## Hf2SnS5Se (space group P3m1), +3% biaxial strain in the (0001) plane
HSE06+D3 results
volume: 24.5 Å³/atom

## Na4Cu2PSb (space group Amm2)
DFT-PBEsol results
density: 3.563 g/cm³
mean distance to the nearest neighbour: 2.649 Å
lattice constant a: 5.316 Å
lattice constant b: 8.982 Å
lattice constant c: 7.258 Å
mean distance from the Na site to its 15 nearest neighbours: 3.350 Å

## Al5P2AsSb2 (space group R3m), ordering with R3m symmetry, 21% of pairs unlike
DFT-PBEsol results
volume: 24.3 Å³/atom

## Ta4MgC2As (space group P-6m2)
DFT (r2SCAN) results
bulk modulus: 156 GPa

## Cs2AgRhCl6 (space group Fm-3m)
DFT-PBEsol results
hole mass (harmonic mean over directions): 2.811 m_e

## Fe2Pd8Ga (space group C2/m)
DFT (r2SCAN) results
net moment: 0.75 μB/atom

## 15R-SiC (space group R3m), +0.75% shear strain between [11-20] and [1-100]
DFT (r2SCAN) results
remark: doubtful
mean electron mass: 0.35 m_e
observed: unstrained SiC (15R, R3m): electron mass = 1 m_e

## NbW2Al (space group P4/mmm), ordering with P4/mmm symmetry, 33% of pairs unlike
DFT (r2SCAN) results
density of states within about 0.4 eV of the Fermi level: 0.652 states/eV per atom
energy relative to the I4/mmm order: -75.81 meV/atom